First-principles data

Li4SrN2 (space group #141) / MACE-MPA-0+D3(BJ) (machine-learned potential) / shear modulus (Hill average): 27.11 GPa / Young's modulus (Hill average): 70.79 GPa / elastic constant C11: 135.9 GPa / elastic constant C12: 13.85 GPa / elastic constant C13: 29.76 GPa / elastic constant C33: 128.4 GPa
ZrLi (space group #129), (100) slab, 7.5 Å thick film / LDA / theoretical band gap: 0.00 eV
WC-type NbN (space group #187), (11-20) slab, 8.8 Å thick film / AM05 (remark: doubtful: it includes the strain energy of another functional's geometry) / surface energy: 3.15 J/m2
LaY3O4I4 (space group I4mm) / SevenNet-l3i5+D3(BJ) (machine-learned potential) / volume: 24.2 Å³/atom
ScHfZr2N (space group #36) / PET-OMat-S (machine-learned potential) / shear modulus (Hill average): 57.30 GPa / Young's modulus (Hill average): 145.1 GPa / highest zone-centre vibration of the computed cell: 557.2 cm⁻¹ / energy of mixing from ScZr3N and ScHf3N in the Cmcm structure: -5.981 meV/atom / Poisson's ratio (Hill average): 0.266 / longitudinal speed of sound in a polycrystal: 4.954 km/s
SnNbVS6 (space group Cm), sheet, 1 layer / r2SCAN (remark: doubtful) / work function: 6.09 eV
HfZr3CN3 (space group #38) / PBE / volume: 12.3 Å³/atom
NbC (space group #71) / PBEsol / lattice constant a: 3.145 Å / lattice constant b: 3.147 Å / lattice constant c: 4.444 Å / density: 7.922 g/cm³ / mean distance to the nearest neighbour: 2.222 Å / mean distance from Nb to its 6 nearest neighbours: 2.224 Å; vs measured: NbC (face-centred cubic, Fm-3m): density 7.8 g/cm³